compound & space group & case & theory & remark & result & measured \\
\hline
AlAu$_2$Pd$_5$ & #139 & neutral Pd vacancy (next to 4 Al and 8 Pd), 32-atom simulation cell & r²SCAN & - & mean outward shift of the defect site's first shell of neighbours -0.069 Å; largest shift of a host atom 0.142 Å & - \\
W7Ni6 & R-3m & (10-11) surface, 8.1 Å film & MEAM (force field) & - & surface energy 3.20 J/m² & - \\
Cd3ZnSTe3 & R3m & (11-20) surface, 8.8 Å film & DFT-LDA & - & ionization energy 5.62 eV & - \\
AlVW & #156 & (11-20) slab, 8.7 Å thin film & MS0 & - & computed band gap 0.00 eV & - \\
In$_2$Pd$_3$Zn & #123 & (101) slab, 12.0 Å thin film & GGA-PBEsol & - & work function 4.37 eV & - \\
Li2PbF6 & R3 & Ni substituting for Li (site 1 of 2), 1 in 8 & r²SCAN+rVV10 & doubtful: the moment doesn't fit the electron count, so bands are partly filled on this k-mesh & net spin moment of the cell 2.481 μB; largest spin moment on one atom 1.742 μB & - \\
GaPt$_4$Zn$_3$ & #139 & - & BEEF-vdW & - & density of states within about 0.2 eV of the Fermi level 0.206 states/eV per atom & - \\
As$_5$Sc$_4$Ti & #87 & neutral As vacancy (next to 4 Sc and 2 Ti), 40 atoms per supercell, pure elements as reference & GGA-PBEsol & - & formation energy 2.95 eV & - \\
Co$_4$Ni & #71 & - & EAM (force field) & - & volume 11.6 Å³ per atom & - \\
Mo$_4$Nb$_3$Ta & #47 & neutral Nb vacancy (site 1 of 2), 32-atom simulation cell & GGA-PBEsol & - & density of states within about 0.4 eV of the Fermi level 0.790 states/eV per atom & - \\
Hf2TiN2O3 & Amm2 & neutral Hf vacancy (site 1 of 3), 48-atom cell & HISS & - & computed widest gap near the Fermi level 2.846 eV; computed gap between filled and empty levels 2.846 eV; net spin moment of the cell 4 μB; largest spin moment on one atom 1.553 μB & - \\
MgRh2NiC & P4/mmm & neutral Mg vacancy, 30-atom cell, from the pure elements & r²SCAN & - & formation energy 3.33 eV & - \\
In2Si2O7 & C2/m & B substituting for Si, 1 in 8 & DD-RSH-CAM & - & computed widest gap near the Fermi level 5.540 eV; computed gap between filled and empty levels 5.540 eV; net spin moment of the cell 1 μB; largest spin moment on one atom 0.746 μB & - \\
LaRhSi2 & P21/m & (010) surface, 8.2 Å film & PBEsol+DMFT & - & computed band gap 0.00 eV & bulk LaRhSi2 (oC16 (CeNiSi2 type), Cmcm): band gap = 0 eV (a metal, no gap) \\
IrCu & - & (110) film, about 8 Å thick ({110} on the underlying tetragonal axes), with Ag for the outermost Cu & GGA-PBEsol & - & density of states within about 0.2 eV of the Fermi level 1.064 states/eV per atom & - \\
C$_2$N$_4$TaZr$_5$ & #187 & neutral Ta vacancy, 48 atoms per supercell, pure elements as reference & PET-OMAD-S (machine-learned potential) & - & formation energy 4.34 eV & - \\